Relaxed structures from a DFT study of the aqueous cleavage of the Ge-O bond of Ge(OH)3-OGe(OH)3 (a cluster model of GeO2) by HF; 4 further explicit waters

They can include metastable forms and fragments. Learned potentials proposed many of the starting structures.

The reactants' complex (1 F, 2 Ge, 15 H and 11 O atoms, singlet), relaxed in B3LYP-D4 in a continuum of water:
29
pbc="F F F"
O -2.024 -3.062 -1.627
Ge -1.124 -1.623 -1.119
O -0.279 -1.157 -2.59
O 0.003 -2.044 0.19
O -2.282 -0.384 -0.597
Ge -2.18 1.182 0.229
O -3.657 2.094 -0.126
O -0.707 2.059 -0.232
O -2.244 1.002 1.982
F 0.708 1.226 -2.25
O 2.613 -1.816 -0.561
O 0.025 -0.474 2.392
O 1.439 1.63 1.371
O 2.588 0.742 -0.804
H -2.447 -3.523 -0.884
H 0.114 -0.242 -2.51
H -0.047 -1.466 1.001
H -3.735 2.329 -1.065
H -0.258 1.734 -1.065
H 0.628 1.943 0.893
H 0.313 -0.889 3.22
H 1.684 -1.991 -0.263
H 3.183 -2.126 0.16
H 0.672 0.244 2.195
H -1.482 0.449 2.287
H 1.784 2.39 1.865
H 2.271 1.1 0.086
H 1.796 0.952 -1.477
H 2.645 -0.279 -0.704

The products' complex (1 F, 2 Ge, 15 H and 11 O atoms, singlet), relaxed in B3LYP-D4 in a continuum of water:
29
pbc="F F F"
O -2.686 -0.653 -0.553
Ge -1.808 0.378 -1.693
O -1.345 1.961 -1.066
O -2.926 0.819 -3.002
O -0.417 -0.551 -2.306
Ge 0.534 -2.433 0.679
O 0.404 -2.751 -1.041
O -0.966 -1.719 1.28
O 1.997 -1.65 1.254
F 0.663 -4.043 1.384
O 2.34 0.795 0.182
O -0.661 0.191 3.162
O 0.136 1.958 1.218
O 1.867 0.791 -2.513
H -2.078 -1.057 0.117
H -0.825 1.919 -0.222
H -3.21 0.052 -3.525
H 0.076 -1.944 -1.533
H -1.473 0.4 3.651
H 2.145 -0.751 0.845
H -0.832 -1.063 2.016
H 3.152 1.226 0.49
H 1.761 1.705 -2.816
H -0.174 1.382 1.959
H 0.012 0.022 3.842
H 1.59 1.303 0.589
H 0.212 2.85 1.59
H 0.41 0.002 -2.435
H 2.104 0.86 -1.555

An intermediate (1 F, 2 Ge, 15 H and 11 O atoms, singlet), relaxed in B3LYP-D4 in a continuum of water:
29
pbc="F F F"
O 0.23 2.85 -0.817
Ge -0.259 1.635 0.386
O -0.397 2.363 1.994
O -1.8 1.003 -0.228
O 0.991 0.395 0.478
Ge 1.074 -1.348 0.125
O -0.396 -2.373 0.05
O 0.946 -0.983 -1.85
O 2.703 -1.984 -0.219
F 1.192 -1.738 1.939
O 2.034 1.352 -2.455
O -2.392 -0.979 1.482
O -1.534 -0.487 -2.506
O -0.484 -0.06 3.362
H 0.712 3.597 -0.423
H -1.721 0.122 -1.748
H -2.137 0.292 0.393
H -1.785 -1.604 1.029
H 1.95 1.571 -3.396
H 3.125 -2.282 0.604
H -0.002 -0.816 -2.166
H 1.434 -0.136 -2.098
H 1.436 1.976 -1.988
H -1.867 -0.669 2.252
H -0.407 1.627 2.653
H -0.736 -2.508 -0.849
H -1.637 0.052 -3.305
H 0.206 -0.648 2.985
H -0.48 -0.219 4.317

An intermediate (1 F, 2 Ge, 15 H and 11 O atoms, singlet), relaxed in B3LYP-D4 in a continuum of water:
29
pbc="F F F"
O -1.979 -0.083 -2.381
Ge -1.75 0.252 -0.638
O -3.231 -0.139 0.258
O -1.401 1.981 -0.654
O -0.395 -0.696 -0.011
Ge -0.177 -1.554 1.657
O 1.092 -2.587 0.913
O -1.916 -2.063 1.657
O 0.262 0.021 2.436
F 0.068 -2.416 3.309
O 2.562 1.964 -0.491
O 0.468 0.184 -3.645
O 0.518 2.391 1.225
O 1.687 -0.251 -1.418
H -2.411 -0.938 -2.543
H -3.007 -0.876 0.879
H -0.743 2.22 0.05
H 1.453 -3.185 1.586
H 0.609 -0.504 -4.314
H 0.463 -0.101 3.377
H -2.145 -2.496 2.495
H 3.398 1.865 -0.009
H 2.078 0.635 -1.065
H 0.431 1.55 1.75
H -0.458 0.059 -3.325
H 1.883 2.199 0.195
H 0.476 3.12 1.861
H 0.883 -0.475 -0.812
H 1.28 -0.077 -2.343
